Computed values

- fluorinated α-Al2O3(0001), with 10.2 F per nm², reaction AlI3* → Al vacancy + AlI3(g) at a top Al atom (originally bonded to 3 F and 3 O), in a rebuilt form of the surface, 1.37 nm² cell: rev-vdW-DF2//r2SCAN+rVV10 (remark: not checked against measurements; a state may be metastable; the starting site has a lower form; the surface has many rebuilt forms, and lower ones may exist) etch product desorption energy 2.99 eV
- a Ti vacancy in a stack of monoclinic HfO2(010) between TiN(001) electrodes with 3.7 more O per nm², 4.2 Å inside the electrode from interface 1, at a site bonded to 6 N, 9.4×10¹³ per cm²: DFT (r2SCAN) (remark: one site in one model) shortest N–N interatomic distance across the vacancy 2.96 Å